Pd5Ni (space group P4/mmm) / SevenNet-0 (machine-learned potential) / V/N 14.7 Å3/atom